Calculated properties

| Compound | Symmetry | System | Method | Remark | Result |
|---|---|---|---|---|---|
| TiNb$_{2}$C$_{3}$ | Immm | - | DFT-PBEsol | - | density of states within about 0.4 eV of the Fermi level 0.324 states/eV per atom; Drude plasma energy (mean over directions) 6.133 eV; resistivity times mean free path, ρλ (mean over directions) 9.132 10⁻¹⁶ Ω m²; energy of mixing from TiC and NbC in the Fm-3m structure -30.53 meV/atom |
| MnSb$_{2}$Se$_{4}$ | P$\bar{1}$ | - | rVV10 | not the ground state | density of states within about 0.4 eV of the Fermi level 0.133 states/eV per atom; largest spin moment on one atom 4.195 μB |
| ZrTa4C5 | R-3m | neutral C vacancy (site 2 of 3), 40-atom cell | DFT-PBEsol | - | density of states within about 0.4 eV of the Fermi level 0.315 states/eV per atom |
| Si4GeC3 | P-43m | Sb substituting for C, 1 in 12 | rSCAN | - | density of states within about 0.4 eV of the Fermi level 0.055 states/eV per atom |
| VWN$_{2}$ | Pmm2 | point defect $\mathrm{Nb_{V}}$, 1 in 8 | AM05 | - | density of states within about 0.4 eV of the Fermi level 0.433 states/eV per atom |
| Mo3ReS6Se2 | Cm | - | DFT-PBE | - | density of states within about 0.4 eV of the Fermi level 0.263 states/eV per atom |
| BaPt5 | P6/mmm | Zn substituting for Pt (6-fold site), 10% Zn | DFT-PBE | doubtful: the average over energy may be far from the value at the Fermi level itself, and can even change the other way | density of states within about 0.4 eV of the Fermi level 0.660 states/eV per atom |
| Ba$_{2}$FeNbO$_{6}$ | P4/mmm | - | RPBE | - | density of states within about 0.4 eV of the Fermi level 0.188 states/eV per atom; spin polarisation near the Fermi level -42.95 %; largest spin moment on one atom 3.435 μB |
| SrNb$_{3}$O$_{6}$ | R3m | - | DFT-PBE | - | density of states within about 0.4 eV of the Fermi level 0.443 states/eV per atom |
| In$_{2}$PSb | P3m1 | - | DFT-PBE | - | density of states within about 0.4 eV of the Fermi level 0.066 states/eV per atom |
| LaAu | Cmcm | point defect $\mathrm{Zr_{La}}$, 1 in 12 | DFT-PBEsol | - | density of states within about 0.4 eV of the Fermi level 0.847 states/eV per atom |
| PbSiGe2 | P3m1 | neutral Ge vacancy (next to 4 Ge), 32-atom cell | DFT-PBE | doubtful | density of states within about 0.4 eV of the Fermi level 0.252 states/eV per atom |